r2SCAN meta-GGA predicts that Pt<sub>2</sub>Ni<sub>5</sub> (C2/m, no. 12) has a magnetic moment of 0.67 Bohr magnetons per atom. r2SCAN meta-GGA gives Y2ZnGe (P21/m) a shear modulus of 48.3 GPa, a Young's modulus E of 119 GPa, a Poisson's ratio of 0.23, a theoretical density of 5.62 g/cm^3, a bulk modulus under hydrostatic loading of 74.1 GPa and an A<sub>U</sub> of 0.46. r2SCAN+rVV10 predicts that HgZnTe2 (R3m) has an avg. Bader vol. (Hg) of 28.8 Å³, an avg. Bader vol. (Zn) of 17.6 Å³ and an avg. Bader vol. (Te) of 39.4 Å³. r2SCAN meta-GGA predicts that Pt<sub>4</sub>CaGe<sub>12</sub> (Im-3, no. 204) has a CIELAB lightness L* of 73, a CIE 1976 a* coordinate of 3, a b* value of -5 and a chroma C* of 6. r2SCAN+rVV10 predicts that BaTa2S6 (C2/m) has a band-gap shift per unit pressure of -59.9 meV/GPa, a theoretical V(dE_g/dV) of 2.35 eV, a theoretical direct-gap volume deformation potential a<sub>V</sub> of 2.92 eV and a bulk modulus under hydrostatic loading of 39.3 GPa. r2SCAN meta-GGA predicts that YMg14Zr (P-6m2) has an atomic volume of 23.4 Å³ per atom. r2SCAN meta-GGA gives Y4GeS3 (I4/mmm) an atomic volume of 22.3 Å³ per atom. r2SCAN+rVV10 predicts that CrRbP<sub>2</sub>Se<sub>5</sub>S<sub>2</sub> (C2, no. 5) has a theoretical VBM–CBM gap of 1.96 eV.